Computed values

Compound & Symmetry & Case & Method & Remark & Result \\
\hline
beta-Ga2O3 & C2/m & As on O's site, charge -1, on the O site with 3 Ga at 1.84 to 1.94 Å, atom: Ga with 3 O at 1.85 to 1.87 Å and 1 As at 2.25 Å, 2.2 Å from the defect & r²SCAN & - & net Bader charge on Ga in the ground state 1.57 e; Δq$_{Bader}$(Ga) relative to the pristine bulk -0.34 e \\
pristine GaAs(110) & - & surface Ga atom (bonded to 3 As; 0.7 Å below the surface's top heavy atom; one of 6 alike) & r2SCAN on r2SCAN+rVV10 geometries & - & Ga Bader charge (ground state) 0.65 e; Bader charge of Ga with the core hole (hole charge included) 0.55 e \\
GaN & - & nearest-neighbor F$_{\mathrm{i}}$–S$_{\mathrm{N}}$ pair, charge 0 & r²SCAN & - & Bader atomic charge at a single Ga site (distance to defect centre: 1.9 Å) 1.64 e; Ga Bader charge (mean of 2 atoms, 2.2 Å from defect centre) 1.55 e; N Bader charge (mean of 4 atoms, 2.7 Å from defect centre) -1.59 e; Bader atomic charge at a single Ga site (distance to defect centre: 2.8 Å) 1.70 e; Bader atomic charge at a single Ga site (distance to defect centre: 2.9 Å) 1.70 e; Bader atomic charge at a single Ga site (distance to defect centre: 3.1 Å) 1.63 e \\
NH$_2$/NH-terminated β-Si$_3$N$_4$(0001) with 6.0 NH$_2$ nm⁻² and 6.0 NH nm⁻² & - & Ga atom (in CH5GaN; bonded to N and C, and to 2 N of the surface) of the adsorbed product of the step N-GaMe2* + NH3 → N-GaMe(NH2)* + CH4 (earlier: GaMe3 binds at N-H and loses Me as CH4), coverage 0.67 per nm² & r2SCAN on r2SCAN+rVV10 geometries & the product may have lower forms & Ga Bader charge (ground state) 1.56 e; Bader charge of Ga with the core hole (hole charge included) 1.88 e; increase in the adsorbate's Bader electron population with the core hole (an overestimate of the charge transfer) 0.37 \\
isolated Ga atom on defective free-standing ML 1T-HfSe$_2$ (one V_Se, upper Se sublayer) & - & where it lands from above & r2SCAN+rVV10 & - & net Bader charge of Ga 0.18 e; shortest Ga-Se distance 2.80 Å; shortest Ga-Hf distance 3.14 Å \\
pristine am-InGaZnO$_4$ surface & - & surface Ga atom (bonded to 3 O, and to N of the adsorbate; 1.9 Å below the adsorbate-free surface's top heavy atom) beside intact adsorbed Ta(NMe2)5, coverage 0.86 per nm² & r2SCAN on r2SCAN+rVV10 geometries & one small patch, and a learned potential made the glass; partly dissociated, with a bond stretched by over 18%; at best metastable, as a reacted form is lower; a bond of the surface opens & Ga Bader charge (ground state) 1.79 e; Bader charge of Ga with the core hole (hole charge included) 2.15 e \\
pristine GaSb(110) & - & surface Ga atom (bonded to 3 Sb; 0.8 Å below the surface's top heavy atom; one of 6 alike) & r2SCAN on r2SCAN+rVV10 geometries & - & Ga Bader charge (ground state) 0.32 e \\
pristine NiAl(110) & - & Ga atom (in C4H10Ga; bonded to 2 C, and to 2 Ni and Al of the surface) of reacted GaEt3 (split into C4H10Ga (on Al and Ni) and C2H5 (on Al and Ni)), coverage 1.08 per nm² & r2SCAN on r2SCAN+rVV10 geometries & other products may be lower & Ga Bader charge (ground state) 0.73 e; Bader charge of Ga with the core hole (hole charge included) 0.64 e; increase in the adsorbate's Bader electron population with the core hole (an overestimate of the charge transfer) 1.00 \\
amorphous SiO2 with 4.1 OH per nm² & - & Ga atom (in a molecule with no bond to the surface; bonded to 3 C) of intact adsorbed GaMe3, coverage 0.69 per nm² & r2SCAN on r2SCAN+rVV10 geometries & one small patch, and a learned potential made the glass; the surface is metastable, as it has a lower form & Ga Bader charge (ground state) 1.32 e; Bader charge of Ga with the core hole (hole charge included) 1.60 e; increase in the adsorbate's Bader electron population with the core hole (an overestimate of the charge transfer) 0.11 \\